Simulation summary

At the HSE06 level, K4AuI2Cl (Cmmm, orthorhombic) shows a calculated energy band gap of 3.56 eV.

According to BEEF-vdW, PbCrF6 (R-3m) (on the lattice of PbRhF6) has a net magnetic moment μ of 0.25 Bohr magnetons per atom.

At the LDA level, Sc3AsS (P2_1/m, monoclinic) (remark: doubtful: it includes the strain energy of another functional's geometry) shows an E_form of -1.45 eV atom⁻¹.

At the r²SCAN level, Li2MgC2O6 (R-3, rhombohedral) shows a mh* (harmonic average over directions) of 3.995 m₀.

At the PBEsol level, CsKMoOF5 (Imm2) shows a net magnetic moment μ of 0.11 Bohr magnetons per atom.

According to r2SCAN+D3(BJ), AgH4WNTe4 (I-4) has an E_form of -0.13 eV atom⁻¹.

According to r2SCAN-L, Co3PtNi2 (I4_1/amd, tetragonal) (remark: doubtful: it includes the strain energy of another functional's geometry) has an E_form of -0.02 eV atom⁻¹.

According to PBEsol, Fe5CoNi6 (Immm, orthorhombic) has a net magnetic moment μ of 1.53 Bohr magnetons per atom.

According to r²SCAN, BaNi3 (R-3m) (+3% biaxial strain in the (0001) plane) has a N(E) within ~0.2 eV of EF of 0.902 states/eV per atom, a mean carrier speed at the Fermi energy of 2.916 10⁵ m/s, a total energy per atom referenced to zero strain of 24.82 meV per atom and a mean in-plane stress σ∥ (positive = tensile) of 6.565 GPa.

According to vdW-DF-C09, MgCdCl2 (C2/m, monoclinic) has a Voigt–Reuss–Hill shear modulus of 14.46 GPa, a VRH-averaged elastic modulus E of 37.13 GPa, a ΔE relative to R-3m of -49.69 meV per atom and a Poisson's ratio (Hill) of 0.284.

According to PBEsol, Hg5ZnSe5Te (P3, trigonal) ((0001) in-plane biaxial strain of +1%) has a total energy per atom referenced to zero strain of 1.256 meV per atom and a mean in-plane stress σ∥ (positive = tensile) of 0.832 GPa.

According to PBEsol, ScSbS (P4/nmm, tetragonal) (remark: doubtful: the k-mesh, or the interpolation on it, may be too coarse) has a N(E) within ~0.2 eV of EF of 0.070 states/eV per atom.

According to r²SCAN, HgZnSSe (P3m1, trigonal) has a calculated lowest direct band-gap energy E_dir of 0.550 eV.

According to PBEsol, DyNi2Pb (Fm-3m) has an E_form of -0.26 eV atom⁻¹.

At the r²SCAN level, LiNbRhTl (F-43m, cubic) shows an E_form of -0.22 eV atom⁻¹.

At the r²SCAN level, FeCo2InN (P4/mmm, tetragonal) (remark: doubtful) shows a lowest zone-centre optic mode frequency (negative when imaginary) of 122.9 1/cm.